r²SCAN run on Ta3W2Mo in P4/mmm finished: width of the energy range where the principal components of Re ε differ in sign = 0.00 eV, mean interband ε″ (800–2500 nm) = 25
r²SCAN run on CaPdGaGe2 in I-4m2 finished: imaginary part of the interband dielectric function at 0.5 eV = 19, imaginary part of the interband dielectric function at 0.75 eV = 23, imaginary part of the interband dielectric function at 1 eV = 31, imaginary part of the interband dielectric function at 1.25 eV = 22, imaginary part of the interband dielectric function at 1.5 eV = 23, imaginary part of the interband dielectric function at 2 eV = 18
r²SCAN run on SrAu₆Al in P4/mmm finished: cell volume per atom = 20.9 Å^3/atom
r²SCAN run on HfPd4Zn2Sn in P4/mmm finished: N_5d(EF) of Hf in states/(eV·Hf atom) = 0.94, N_4d(EF) of Pd in states/(eV·Pd atom) = 0.22, N_3d(EF) of Zn in states/(eV·Zn atom) = 0.008, N_5s(EF) of Sn in states/(eV·Sn atom) = 0.090, N_5p(EF) of Sn in states/(eV·Sn atom) = 0.31
r2SCAN + spin-orbit coupling run on NH₄LuCl₄ in C2/c finished: magnitude of the valence-band spin splitting = 0.00 meV, spin-splitting coefficient αVB = 0.00 eV Å, conduction-band spin splitting = 0.00 meV, conduction-band spin-splitting constant α = 0.00 eV Å
r²SCAN run on SrAu₂Sn₂ in I4/mmm, Mössbauer hyperfine parameters of 119Sn finished: Sn Mössbauer isomer shift with respect to CaSnO₃ or SnO₂ = 1.94 mm/s, nuclear quadrupole splitting of Sn = -0.49 mm/s, Vzz(Sn) = 5.95 ×10²¹ V/m², EFG asymmetry (Sn) = 0.00
r2SCAN+rVV10 run on K₄AgCl₆ in P4/mnc finished: heat of formation = -1.83 eV/atom
r2SCAN+rVV10 run on C₁₆H₂₂O₂ in P1̄ finished: B/G ratio = 1.95, speed of sound (longitudinal) = 3.86 km/s, shear-wave speed cs = 2.13 km/s, Debye velocity = 2.37 km/s, θ_Debye = 350 K, κph,min = 1.1 W/(m·K)
HSE06 run on hausmannite (manganese(II,III) oxide) finished: calculated minimum direct energy gap = 2.79 eV
r²SCAN run on ZrTaC in Pmmn finished: size of the Ta NMR quadrupolar coupling CQ = 2173 MHz, position of the highest-frequency peak in the tantalum NQR spectrum = 466 MHz, Vzz(C) = -0.43 ×10²¹ V/m², EFG asymmetry (C) = 0.71
r²SCAN run on Na₂BeGeAs₂ in P3m1 finished: valence-band separation Ev1 − Ev2 = 0.00 eV
r2SCAN+rVV10 run on Cs₂TlCu₂Br₇ in I4/mmm finished: Cu–Br nearest-neighbor distance = 2.52 Å, Tl–Br nearest-neighbor distance = 3.51 Å, Cs–Br nearest-neighbor distance = 3.61 Å
r²SCAN run on FeNi₂Pd₆ in P3̄ finished: Vzz(Fe) = 0.10 ×10²¹ V/m², EFG asymmetry (Fe) = 0.00, Vzz(Ni) = 1.77 ×10²¹ V/m², EFG asymmetry (Ni) = 0.00, size of the Ni NMR quadrupolar coupling CQ = 6.93 MHz, position of the highest-frequency peak in the nickel NQR spectrum = 3.46 MHz
r2SCAN+rVV10 run on BaS₂F₁₀ in C2/c finished: S–F nearest-neighbor distance = 1.59 Å, Ba–F nearest-neighbor distance = 2.61 Å
r²SCAN run on Pb2(CO3)(S2O3) in Pnma finished: calculated minimum direct energy gap = 3.47 eV, bandgap calculated with spin–orbit coupling (SOC) = 2.71 eV
r²SCAN run on CaLa₂PdIn₃Ge₂ in Amm2 finished: mean interband ε″ (800–2500 nm) = 25
r²SCAN run on CaYAu₂ in P4/mmm finished: N(EF) = 0.65 per eV per atom
r²SCAN run on Y₂Rh₃Cu in R3̄m finished: color coordinate L* = 80, CIELAB red-green coordinate a* = -2, b* value = -1, chroma C* = 2
r²SCAN run on Sr3Pd4Ga4 in I-43m finished: mean net atomic charge of Sr from Bader analysis = 1.37 e, mean net atomic charge of Pd from Bader analysis = -0.94 e, mean net atomic charge of Ga from Bader analysis = -0.09 e
r²SCAN run on Y₂FeRu₅B₂ in P4/mbm finished: N_4d(EF) of Y in states/(eV·Y atom) = 0.28, N_3d(EF) of Fe in states/(eV·Fe atom) = 0.42, N_4d(EF) of Ru in states/(eV·Ru atom) = 1.02, N_2p(EF) of B in states/(eV·B atom) = 0.23
r2SCAN+U run on CsIn₂PuBr₆ in P1 finished: Pu 5f PDOS per atom integrated over occupied states = 5.2, VBM-referenced center of mass of the occupied Pu 5f partial DOS = -0.93 eV, Br 4p PDOS per atom integrated over occupied states = 5.4, VBM-referenced center of mass of the occupied Br 4p partial DOS = -2.34 eV
r2SCAN+rVV10 run on SrGeTe₃ in P2₁/c finished: mean net atomic charge of Sr from Bader analysis = 1.48 e, mean net atomic charge of Ge from Bader analysis = 0.43 e, mean net atomic charge of Te from Bader analysis = -0.64 e
r²SCAN run on HfAgB in Cmcm finished: average atomic basin volume of hafnium from Bader analysis = 12.9 Å³, average atomic basin volume of silver from Bader analysis = 18.5 Å³, average atomic basin volume of boron from Bader analysis = 10.6 Å³
r²SCAN run on ScMgAg in I4mm finished: cell volume per atom = 20.6 Å^3/atom
r²SCAN run on Sr2Cu3Ga5 in Ibam finished: Cu 3d PDOS per atom integrated over occupied states = 9.7, occupied Cu 3d band center relative to the Fermi level = -3.20 eV, Ga 4s PDOS per atom integrated over occupied states = 1.3, occupied Ga 4s band center relative to the Fermi level = -6.17 eV, Ga 4p PDOS per atom integrated over occupied states = 2.5, occupied Ga 4p band center relative to the Fermi level = -2.64 eV
r²SCAN run on BaPtIn₂Sn in I4mm (remark: metallic, and in good metals electrons carry most of the heat) finished: B/G ratio = 2.45, speed of sound (longitudinal) = 3.39 km/s, shear-wave speed cs = 1.74 km/s, Debye velocity = 1.95 km/s, θ_Debye = 194 K, κph,min = 0.42 W/(m·K)
r2SCAN+rVV10 run on AgAsP₂Se₆ in R3̄ finished: Vzz(Ag) = -1.71 ×10²¹ V/m², EFG asymmetry (Ag) = 0.00, Vzz(As) = 1.24 ×10²¹ V/m², EFG asymmetry (As) = 0.00, size of the As NMR quadrupolar coupling CQ = 9.35 MHz, position of the highest-frequency peak in the arsenic NQR spectrum = 4.67 MHz
r2SCAN+rVV10 run on Cs2SrSnCl6 in Fm-3m finished: Cs 5p PDOS per atom integrated over occupied states = 6.0, VBM-referenced center of mass of the occupied Cs 5p partial DOS = -7.86 eV, Sn 5s PDOS per atom integrated over occupied states = 1.9, VBM-referenced center of mass of the occupied Sn 5s partial DOS = -4.29 eV, Sn 5p PDOS per atom integrated over occupied states = 1.3, Cl 3p PDOS per atom integrated over occupied states = 5.7
r²SCAN run on CaAg₆O₈ in Fm3̄m finished: imaginary part of the interband dielectric function at 0.5 eV = 17, imaginary part of the interband dielectric function at 0.75 eV = 5.2, imaginary part of the interband dielectric function at 1 eV = 4.0, imaginary part of the interband dielectric function at 1.25 eV = 2.0, imaginary part of the interband dielectric function at 1.5 eV = 2.9, imaginary part of the interband dielectric function at 2 eV = 4.1
r²SCAN run on Ca4CuZn in P4/mmm finished: magnetic moment per atom = 0.03 μB per atom
r²SCAN run on Pd₆Zn₅In in Cmmm finished: mean net atomic charge of Pd from Bader analysis = -0.49 e, mean net atomic charge of Zn from Bader analysis = 0.45 e, mean net atomic charge of In from Bader analysis = 0.67 e
r2SCAN+rVV10 run on FrCu₂Cl₆ in C2/m finished: cell volume per atom = 25.5 Å^3/atom